Simulation summary

compound	space group	theory	formation energy per atom [eV atom⁻¹]
tetragonal Rh<sub>3</sub>Al intermetallic	P4/mbm	DFT-PBEsol	-0.5